Simulation summary

[r²SCAN] ScHf2Co3 (space group P4/mmm): N_3d(EF) of Sc in states/(eV·Sc atom) = 0.30, N_5d(EF) of Hf in states/(eV·Hf atom) = 0.38, N_3d(EF) of Co in states/(eV·Co atom) = 0.15
[r²SCAN] Nb6FeCu (space group I4/mmm): ⟨q_Bader⟩(Nb) = 0.26 e, ⟨q_Bader⟩(Fe) = -0.70 e, ⟨q_Bader⟩(Cu) = -0.84 e
[r²SCAN] MgTaRuIr (space group F-43m): minimum magnesium–iridium bond distance d_min = 2.70 Å, minimum magnesium–ruthenium bond distance d_min = 2.70 Å, minimum tantalum–ruthenium bond distance d_min = 2.70 Å
[r²SCAN] TiFeRuGe (space group F-43m): energy separation between the two highest valence bands = 0.00 eV
[r²SCAN] La3InSn3 (space group C2/m): EFG Vzz (In) = 5.96 ×10²¹ V/m², EFG asymmetry parameter η at the In site = 0.48, In quadrupolar coupling constant CQ (absolute value) = 111 MHz, highest NQR transition frequency for In = 18.2 MHz
[r²SCAN] Sc2CuSi2 (space group C2/m): formation energy = -0.74 eV per atom
[r²SCAN] LaNi5B2 (space group Immm) (remark: metallic, and in good metals electrons carry most of the heat): bulk/shear modulus ratio = 2.21, vl = 5.75 km/s, transverse speed of sound = 3.05 km/s, average elastic wave velocity vm = 3.41 km/s, Debye temperature TD = 448 K, lower limit of lattice thermal conductivity = 1.3 W m-1 K-1
[r2SCAN+U] Sr2FeOsO6 (space group Fm-3m): splitting between the top valence band and the next same-spin band = 0.58 eV